Simulation summary

* indium gallium zinc oxide InGaZnO4 (P2/m), selenium substitutional on oxygen, Ga and Zn ordered in rows, charge +3, spin 1/2, on the O site with 1 Ga and 3 In at a mean 2.15 Å, about C1 symmetry, nucleus: In with 6 O at 2.15 to 2.27 Å, 3.2 Å from the atom with the most spin: DFT-HSE06 (remark: this charge is never the stable one) quadrupole coupling eQVzz/h of ¹¹⁵In 196 MHz, field-gradient asymmetry η 0.37, net spin on the atom (in its Voronoi cell) -0.003 electrons, net s spin on the atom (in its PAW sphere) -0.002 electrons, net p spin on the atom (in its PAW sphere) -0.002 electrons